First-principles data

An O atom (bonded to 4 La at 2.25 to 3.15 Å; 6.3 Å from the defect's centre; 4.9 Å into the amorphous La2O3 from the other interface) at an O vacancy (charge +2; 3.5 Å into the amorphous La2O3 from the interface) in a stack of a-La2O3 on a-HfO2 was studied in PBEsol ΔSCF on HSE06 geometries (remark: atoms' shifts narrowly missed their lab check; one small model of the interface; includes a wider rearrangement of the stack), where its core-level O 1s binding-energy shift (relative to the same atom without the defect) equals 0.15 eV, its initial-state part of the O 1s shift (relative to the same atom without the defect) equals 0.15 eV and its final-state (screening) part of the O 1s shift (relative to the same atom without the defect) equals 0.00 eV. An O atom (bonded to 1 Hf at 2.05 Å and 2 W at 2.07 to 2.14 Å; 0.1 Å from the defect's centre; 1.4 Å outside the electrode's outer plane that the polarization points away from) at an O vacancy (1.4 Å outside the electrode's outer plane that the polarization points away from) in a stack of orthorhombic Hf0.5Zr0.5O2 sandwiched between W(001) electrodes with 6.0 additional O atoms/nm² was studied in r2SCAN ΔSCF (remark: atoms' shifts narrowly missed their lab check; one small model of the interface; the stack has a lower, rebuilt form; atoms move off their sites; the defect has rebonded away from its first site), where its core-level O 1s binding-energy shift (relative to the same atom without the defect) equals 0.54 eV. An O atom (bonded to 1 Si at 1.72 Å and 2 Al at 1.84 Å; bonded to the added Si; 3.9 Å into the amorphous Al2O3 from the electrode's outer plane) at Si on Al's site (2.9 Å into the amorphous Al2O3 from the electrode's outer plane) in a stack of amorphous Al2O3 between TaN(001) electrodes with 4.8 more O per nm² was studied in LAK ΔSCF on r2SCAN geometries (remark: atoms' shifts narrowly missed their lab check; one small model of the interface; the stack has a lower, rebuilt form; the shift's zero is unsure by a few tenths of an eV), where its core-level O 1s binding-energy shift (relative to the mean line 3 to 5.5 Å from the metal in the amorphous Al2O3 without the defect) equals 1.40 eV. An O atom (bonded to 3 Al at 1.79 to 1.91 Å; 2.5 Å from the defect's centre; 2.8 Å into the amorphous Al2O3 from the interface) at an O vacancy (charge 0; 3.1 Å into the amorphous Al2O3 from the interface) in a stack of a-HfO2 on a-Al2O3 was studied in PBEsol ΔSCF on HSE06 geometries (remark: atoms' shifts narrowly missed their lab check; one small model of the interface), where its core-level O 1s binding-energy shift (relative to the mean line inside the amorphous Al2O3 without the defect) equals -0.15 eV, its initial-state part of the O 1s shift (relative to the mean line inside the amorphous Al2O3 without the defect) equals -0.02 eV and its final-state (screening) part of the O 1s shift (relative to the mean line inside the amorphous Al2O3 without the defect) equals -0.13 eV. Within PBEsol ΔSCF on r2SCAN+rVV10 geometries, an O atom (bonded to C and Si, and to Mo of the surface; one of 2 alike) of intact adsorbed (3-aminopropyl)triethoxysilane on bare Mo(110) (coverage 0.65 per nm²) (remark: not checked against measurements) is found to have a core-level O 1s binding-energy shift (relative to O bonded to C and Si in gaseous APTES, after adding the adsorbate-free surface's work function) of 0.44 eV. An O atom (bonded to 2 Si at 1.62 to 1.64 Å with an angle of 167°; 5.4 Å from the defect's centre; 0.5 Å into the amorphous Si4O5N2 from the interface) at an N vacancy (charge 0; spin moment 1 μB; 1.6 Å into the amorphous Si4O5N2 from the interface) in a stack of Si4O5N2 film on the Si(001) substrate was studied in PBEsol ΔSCF on HSE06 geometries (remark: atoms' shifts narrowly missed their lab check; one small model of the interface; the mean of any spin-split line; the carrier is trapped on other atoms nearby), where its core-level O 1s binding-energy shift (relative to the same atom without the defect) equals -0.05 eV. An O atom (in C5MoO5; bonded to C; one of 3 alike) of the adsorbed product of the step Mo(CO)6 → Mo(CO)5* + CO* on uncovered (0001) face of cobalt (surface concentration Γ = 1.19 nm⁻²) was studied in PBEsol ΔSCF on r2SCAN+rVV10 geometries (remark: not checked against measurements; the product may have lower forms), where its core-level O 1s binding-energy shift (relative to O bonded to C in gaseous hexacarbonylmolybdenum, after adding the adsorbate-free surface's work function) equals -2.35 eV. An O atom (of a hydroxyl; neighbours Zn at 2.04 Å (which has 4 O), Zn at 2.22 Å (5 O), In at 2.52 Å (6 O); H at 0.970 Å; 0.97 Å from the defect) at interstitial H (charge +1; as a hydroxyl; nearest metals Zn at 2.4 Å, Ga at 2.6 Å, Zn at 2.6 Å, Zn at 2.7 Å and In at 2.8 Å) in amorphous In-Ga-Zn oxide (In:Ga:Zn = 5:1:6) was studied in HSE06 ΔSCF on r2SCAN geometries (remark: a learned potential made the glass; without the cell's charged background, about 0.2 eV higher per unit of positive charge), where its core-level O 1s binding-energy shift (relative to its element's mean in the defect-free film) equals 1.53 eV. An O atom (bonded to 3 Zn at 1.97 to 2.10 Å and 1 In at 2.10 Å; 2.9 Å from the defect's centre; 2.9 Å into the amorphous InGaZn4O7 from the interface) at an O vacancy with added N (charge -1; 2.1 Å into the amorphous InGaZn4O7 from the interface) in a stack of a-Al2O3 on a-InGaZn4O7 was studied in r2SCAN ΔSCF on HSE06 geometries (remark: atoms' shifts narrowly missed their lab check; one small model of the interface), where its core-level O 1s binding-energy shift (relative to the same atom without the defect) equals -0.64 eV. Within RPBE ΔSCF on r2SCAN+rVV10 geometries, an O atom (bonded to C and Si, and to Ta of the surface; O-C 1.44 Å, O-Si 1.70 Å, O-surface Ta 2.23 Å) of intact adsorbed Si(OEt)4 on distorted cubic TaN(100) without adsorbates (surface concentration Γ = 0.65 nm⁻²) (remark: not checked against measurements; the thin slab distorts; the surface is metastable, as it has a lower form; the slab is probably too thin, so it may be 0.4 eV off; the hole is probably overscreened in this small cell) is found to have a core-level O 1s binding-energy shift (relative to O bonded to C and Si in gaseous Si(OEt)4, after adding the adsorbate-free surface's work function) of -0.41 eV. An O atom (in Cl2HHfO; bonded to H and Hf, and to Ga of the surface; donating an H bond to O) of the adsorbed product of the step O-HfCl3* + H2O → O-HfCl2(OH)* + HCl (earlier: HfCl4 binds at O-H and loses Cl as HCl) on amorphous InGaZnO4 with 6.9 OH per nm² (coverage 0.86 per nm²) was studied in HSE06 ΔSCF on r2SCAN+rVV10 geometries (remark: not checked against measurements; one small patch, and a learned potential made the glass; the surface is metastable, as it has a lower form; the product may have lower forms), where its core-level O 1s binding-energy shift (relative to O bonded to 2 H in gaseous H2O) equals -4.04 eV. Within r2SCAN ΔSCF, an O atom (bonded to 3 Hf at 2.02 to 2.22 Å; 2.6 Å from the defect's centre; 3.7 Å into the monoclinic HfO2(010) from the electrode's outer plane) at interstitial O (1.9 Å into the monoclinic HfO2(010) from the electrode's outer plane) in a stack of Pt(111)/monoclinic HfO2(010)/Pt(111) stack (remark: atoms' shifts narrowly missed their lab check; one small model of the interface) is found to have a core-level O 1s binding-energy shift (relative to the same atom without the defect) of -0.32 eV.